First-principles data

| formula | symmetry | system | functional | remark | result |
|---|---|---|---|---|---|
| Sc2InGaAl2N6 | P4mm, no. 99 | 2:2 superlattice | PBEsol | - | ρ 5.518 g/cm³; nearest-neighbor distance averaged over all atoms 2.056 Å; cell length a 3.107 Å; c-axis length 25.71 Å; mean separation ⟨d⟩ between indium and its 6 closest neighbors 2.234 Å; mean separation ⟨d⟩ between gallium and its 6 closest neighbors 2.155 Å |
| NiSO | - | sheet | LDA | doubtful | E_vac − E_VBM 5.76 eV |